{"compound": "2H-SnS2", "system": "ε_biax = -0.5% in the (0001) plane", "method": "MACE-MPA-0+D3(BJ) (machine-learned potential)", "softest optical mode frequency at q = 0 (negative if unstable) [cm⁻¹]": 201.6}
{"compound": "ordered Sn0.5Ge0.5Se", "system": "nanosheet, uniaxially strained in-plane by +3.2%, normal to a shortest lattice vector", "method": "GGA-PBE", "softest optical mode frequency at q = 0 (negative if unstable) [cm⁻¹]": 55.60}
{"compound": "ScSbSeTe2", "space_group": "Imm2", "method": "PET-OMat-S (machine-learned potential)", "softest optical mode frequency at q = 0 (negative if unstable) [cm⁻¹]": -57.61}
{"compound": "SiC", "space_group": "P-6m2", "system": "ε_biax = +2.4% in the (0001) plane", "method": "r²SCAN+rVV10", "softest optical mode frequency at q = 0 (negative if unstable) [cm⁻¹]": 62.87}
{"compound": "HfMoN2 (hafnium molybdenum nitride)", "space_group": "P-6m2", "method": "GGA-PBEsol", "softest optical mode frequency at q = 0 (negative if unstable) [cm⁻¹]": 156.3}
{"compound": "AlB2-type HfB2", "system": "under an applied pressure of 16 GPa", "method": "PET-OMAD-S (machine-learned potential)", "softest optical mode frequency at q = 0 (negative if unstable) [cm⁻¹]": 463.1}
{"compound": "HgMg2SeTe2", "space_group": "P3m1", "method": "PET-OMAD-S+D3(BJ) (machine-learned potential)", "softest optical mode frequency at q = 0 (negative if unstable) [cm⁻¹]": 18.47}
{"compound": "ordered Ge0.125Si0.875", "space_group": "Amm2", "system": "uniaxially strained by -0.5% along [001]", "method": "CHGNet 0.3.0 (machine-learned potential)", "softest optical mode frequency at q = 0 (negative if unstable) [cm⁻¹]": 94.28}
{"compound": "Au2NaClBr2", "space_group": "P3m1", "system": "at 0.5 GPa", "method": "GGA-PBE", "softest optical mode frequency at q = 0 (negative if unstable) [cm⁻¹]": -79.11}
{"compound": "FePtPdNi intermetallic", "space_group": "Pmmm", "method": "SevenNet-l3i5 (machine-learned potential)", "softest optical mode frequency at q = 0 (negative if unstable) [cm⁻¹]": 64.69}
{"compound": "ordered GaSb0.75P0.25", "space_group": "P-43m", "method": "r²SCAN", "softest optical mode frequency at q = 0 (negative if unstable) [cm⁻¹]": 63.46}
{"compound": "hexagonal WC", "system": "ε_biax = -3% in the (0001) plane", "method": "DFT-LDA", "softest optical mode frequency at q = 0 (negative if unstable) [cm⁻¹]": 629.6}